DFT results

At the r²SCAN+U level, MgInVO4 (P4_1) shows a magnetization of 0.28 T.
According to r²SCAN+rVV10, C16H36I8N4O4Pb3 (P-1) has an I 5p orbital occupancy per atom of 5.4 and a barycentre of the filled part of the I 5p band referenced to the valence band edge Ev of -1.18 eV.
At the r²SCAN level, Mg4Ga2Sn3 (P-1) shows an average partial charge on magnesium by Bader partitioning of 1.51 e, an average partial charge on gallium by Bader partitioning of -1.05 e and an average partial charge on tin by Bader partitioning of -1.32 e.
According to r²SCAN+rVV10, GdGePO (R-3m) has a NN Gd–O separation of 2.26 angstrom and a NN Ge–P separation of 2.49 angstrom.
According to r²SCAN+rVV10, TiSbTe4 (C2/m) has an avg. Im ε_inter for λ from 800 to 2500 nm of 19.
According to r²SCAN+U shifted to the HSE06 gap, tetragonal spinel cadmium manganite has an E_onset (direct absorption, α = 1/μm) of 2.98 eV, a calculated optical absorption onset relative to Eg of 0.11 eV, an E_onset (direct absorption, α = 10/μm) of 4.56 eV, an α at 589 nm (direct transitions only) of 0.00 per μm and an ideal solar cell efficiency for a 0.5 μm thick absorber with direct absorption only of 4.5 %.
According to r²SCAN, In7GaSn4 (C2/m) has a CIELAB lightness L* of 93, a CIE a* of 0.00, a b* of 0.00 and a C* of 0.00.
According to r²SCAN, ScNi3Si2 (C2/m) has a N(EF) of 0.50 per eV per atom.